DFT results

Formula, Space group, Theory, Calculated Eg [eV]
Y2CI2, "P-3m1, No. 164", r²SCAN+rVV10, 0.76
NiIn5, "Pmma, No. 51", r2SCAN meta-GGA, 0.00
C16H36N4NiO4P2S4, "P-1, No. 2", r²SCAN+rVV10, 1.66
RhAsO4, "I4_1md, No. 109", HSE06 hybrid DFT, 1.50
C22H28Cd3N2O14P2, P-1, HSE06 hybrid DFT, 4.79
Tl2HBr3, "C2/c, No. 15", HSE06 hybrid DFT, 3.31
pyrochlore Y2Pt2O7, -, HSE06 hybrid DFT, 3.15
VAl, "Pmma, No. 51", r2SCAN meta-GGA, 0.00